compound; space group; theory; result
La2Ru2CP2; C2/m; r²SCAN; incompressibility 127 GPa
TiMnRhSi; F-43m; r²SCAN; "ΔE_hull 65 meV atom⁻¹; cohesive energy E_c 5.23 eV per atom; ρ_calc 7.73 g/cm3"